DFT results

Sc2O2S (I4/mmm) by DFT (PBE) → E_form -2.88 eV/atom [observed: Sc2O2S (hexagonal, P63/mmc): formation enthalpy = -1828 kJ/mol (298 K)]
Mo2SSe3 (P-3m1), P-3m1 order with 20% unlike pairs by PBE+D3(BJ) → E_form -0.75 eV/atom
VCrTe4 (P2/m), +5.4% shear, axes [010] and [001] by rev-vdW-DF2 → computed band gap 0.00 eV
fluorite-type CoSi2 (Fm-3m), -4.5% biaxial strain in the (001) plane, other dimensions held by DFT (PBEsol) → computed band gap 0.00 eV